First-principles data

r²SCAN+rVV10 predicts that NaTl3Pa2S6 (space group #12) has a Pa spin moment magnitude (with SOC) of 0.63 μB. DFT (r2SCAN) gives Rh5Pt4 (space group #139) a Rh spin moment magnitude (with SOC) of 0.61 μB, a Pt spin moment magnitude (with SOC) of 0.25 μB and a total m_s (with SOC) of 3.94 μB per formula unit. r²SCAN+U+rVV10 predicts that Li4VI6F (space group #8) has a V spin moment magnitude (with SOC) of 2.01 μB. DFT (r2SCAN) predicts that Fe2Pd3Au (space group #123) has a Fe spin moment magnitude (with SOC) of 3.33 μB and a total m_s (with SOC) of 7.31 μB per formula unit. r²SCAN+rVV10 gives C6H16Cl6N4O4Re (space group #2) a Re spin moment magnitude (with SOC) of 1.78 μB and a total m_s (with SOC) of 2.94 μB per formula unit. r²SCAN+rVV10 gives Tl3YbS3 (space group #11) an Yb spin moment magnitude (with SOC) of 0.65 μB. DFT (r2SCAN) predicts that PbPu2O6 (space group #12) has a Pu spin moment magnitude (with SOC) of 2.42 μB. r²SCAN+rVV10 predicts that K3CePa3Se8 (space group #166) has a Ce spin moment magnitude (with SOC) of 1.05 μB, a Pa spin moment magnitude (with SOC) of 1.15 μB and a total m_s (with SOC) of 5.76 μB per formula unit. DFT (r2SCAN) gives FeIr3Al2 (space group #123) a Fe spin moment magnitude (with SOC) of 3.40 μB and a total m_s (with SOC) of 4.37 μB per formula unit. DFT (r2SCAN) gives LiNpTiS4 (space group #74) a Np spin moment magnitude (with SOC) of 3.17 μB, a Ti spin moment magnitude (with SOC) of 0.40 μB and a total m_s (with SOC) of 3.87 μB per formula unit. r²SCAN+rVV10 predicts that Rb2MgNp2Se6 (space group #12) has a Np spin moment magnitude (with SOC) of 2.88 μB. r²SCAN+rVV10 gives Tl3NpSb3S8 (space group #166) a Np spin moment magnitude (with SOC) of 2.80 μB.